We ran r²SCAN on r²SCAN+rVV10 geometries on a surface Ni atom (bonded to 6 Al and 4 Ni, and to C of the adsorbate; level with the adsorbate-free surface's top heavy atom) beside reacted CF3 (split into CF2 (on Ni) and F (on Al)) on NiAl(110) (clean surface) (coverage 1.08 × 10¹⁴ cm⁻²) (remark: other products may be lower) and found that its atoms-in-molecules (AIM) charge on Ni in the ground state is -1.26 e and its Bader charge on Ni in the core-hole state, including the charge of the hole is -0.59 e. When a surface Ni atom (bonded to 4 Si, and to Cl of the adsorbate; 0.1 Å above the adsorbate-free surface's top heavy atom) beside reacted AlMeCl2 (split into AlCl2 (on Ni and Si) and CH3 (on Si)) on bare NiSi(010), in the setting Pnma, whose b is the shortest axis (coverage 0.89 per nm²) is calculated with r²SCAN on r²SCAN+rVV10 geometries (remark: the thin slab distorts; the surface is metastable, as it has a lower form; other products may be lower), the atoms-in-molecules (AIM) charge on Ni in the ground state is -0.35 e and the Bader charge on Ni in the core-hole state, including the charge of the hole is 0.01 e.